{"compound": "an In dangling bond (backed by two P and one O) with added F near the interface of HfO2 on In-terminated InP(001)", "system": "1.0 Å into the InP from interface 2, the lower cation-terminated (001) face of InP against HfO2", "method": "HSE06 hybrid DFT", "remark": "one site in one model; the passivant also bonds to other atoms; its depth differs with its charge; this method missed its lab check", "isotropic P-31 hyperfine coupling of the atom with the most spin at charge state +1 [MHz]": 791.7}